compound, case, functional, remark, result
amorphous In-Ga-Zn oxide (In:Ga:Zn = 5:1:3), "H atom (of a hydroxyl; nearest O at 1.001 and 1.71 Å; its O has Ga at 1.96 Å (which has 4 O), In at 2.27 Å (6 O), In at 2.30 Å (6 O)) at interstitial H (charge +1; as a hydroxyl; nearest metals Zn at 2.4 Å, In at 2.6 Å, Ga at 2.6 Å, In at 2.8 Å and In at 3.1 Å)", LAK on r2SCAN geometries, "such values missed their lab check, which had only other elements; a learned potential made the glass", electric quadrupole coupling constant C_Q of the ²H nucleus 0.188 MHz; EFG asymmetry parameter η 0.08
alpha-Al2O3, "N interstitial (N_i), defects of charge -3 at 1×10²⁰ cm⁻³, no scattering by free electrons or holes, mean over crystal directions", HSE06 (partly with r2SCAN force constants) + T-matrix and Boltzmann transport, the same calculation in r2SCAN missed its lab check on dopants that give free carriers; the defect's scattering is probably a little low, lattice thermal conductivity at 300 K with defect scattering from force-constant changes only (defect mass neglected) 27.1 W/m·K